## Y3Sc2GaN6 (P2/m)
LDA results
remark: doubtful: it includes the strain energy of another functional's geometry
E_f: -1.79 eV/atom

## ZrCu3O4 (P2/m), at 1.5 GPa
r2SCAN results
remark: doubtful: the gap is so narrow that the bands may be crossed or inverted
calculated bandgap energy: 0.11 eV

## SnSi3C4 (No. 215), at 12 GPa
GFN1-xTB (tight binding) results
calculated direct band gap: 2.071 eV

## MgPbO2 (No. 99)
HSE06@PBE results
calculated direct band gap: 3.298 eV